rev-vdW-DF2 run on monoclinic IrNiGeSi [Pm, #6], ε_biax = -0.75% in the (001) plane finished: average DOS within approximately ±0.2 eV of the Fermi level = 0.356 states/eV per atom, E_strained − E_unstrained = 1.396 meV atom⁻¹, mean biaxial stress (tension positive) = -2.071 GPa
LDA run on Ag2CuSn [Pmm2], -0.5% uniaxial strain along [001] finished: average DOS within approximately ±0.2 eV of the Fermi level = 0.254 states/eV per atom
r²SCAN run on orthorhombic Nb₃Mo₃Al₂ [Pmm2, #25], -0.8% strain applied along the [100] axis finished: average DOS within approximately ±0.2 eV of the Fermi level = 0.863 states/eV per atom, E_strained − E_unstrained = 0.996 meV atom⁻¹, applied uniaxial stress (σ > 0 for tension) = -2.366 GPa
GGA-PBE run on MnFe2 [Fmmm] finished: average DOS within approximately ±0.2 eV of the Fermi level = 1.163 states/eV per atom, Fermi velocity averaged over the Fermi surface = 2.976 10⁵ m/s, spin polarization near the Fermi level = 48.41 %, highest spin moment of any atom = 2.146 Bohr magnetons
MS2 run on WMoC2 [Pmm2], +1.6% uniaxial strain along [010] finished: average DOS within approximately ±0.2 eV of the Fermi level = 0.178 states/eV per atom, Fermi velocity averaged over the Fermi surface = 4.784 10⁵ m/s
GGA-PBEsol run on hcp Tl finished: average DOS within approximately ±0.2 eV of the Fermi level = 0.462 states/eV per atom, Fermi velocity averaged over the Fermi surface = 10.53 10⁵ m/s
GGA-PBE run on rocksalt SiC [Fm-3m, #225] finished: average DOS within approximately ±0.2 eV of the Fermi level = 0.153 states/eV per atom, Fermi velocity averaged over the Fermi surface = 4.992 10⁵ m/s, total energy with respect to the P63mc structure = 743.5 meV atom⁻¹
r²SCAN run on hexagonal Ca₂Y₂CSb₂ [P-6m2, #187], at the lattice parameters of Ca₂Y₂CAs₂ (remark: doubtful) finished: average DOS within approximately ±0.2 eV of the Fermi level = 0.048 states/eV per atom
LDA run on CrFeB4 [P-6m2] finished: average DOS within approximately ±0.2 eV of the Fermi level = 0.478 states/eV per atom
rSCAN run on tetragonal Hf₂N [P4₂/mnm, #136] finished: average DOS within approximately ±0.2 eV of the Fermi level = 0.386 states/eV per atom
GGA-PBE run on gamma-Nb4N3 [I4/mmm] finished: average DOS within approximately ±0.2 eV of the Fermi level = 0.388 states/eV per atom
r²SCAN run on TaPtSe4 [P2/m] finished: average DOS within approximately ±0.2 eV of the Fermi level = 0.509 states/eV per atom
AM05 run on monoclinic TaTi₃Si₃Ge [Pm, #6], +3.6% [100]/[010] shear strain finished: average DOS within approximately ±0.2 eV of the Fermi level = 0.599 states/eV per atom
LDA run on orthorhombic TlBiMo₂O₆ [Pmm2, #25], +3% (100) biaxial strain, out-of-plane dimension fixed finished: average DOS within approximately ±0.2 eV of the Fermi level = 0.309 states/eV per atom
r²SCAN run on Cu2CdSn [P-6m2] finished: average DOS within approximately ±0.2 eV of the Fermi level = 0.454 states/eV per atom, Fermi velocity averaged over the Fermi surface = 9.780 10⁵ m/s
WC run on Li2Ca4HgCd [R-3m] finished: average DOS within approximately ±0.2 eV of the Fermi level = 0.945 states/eV per atom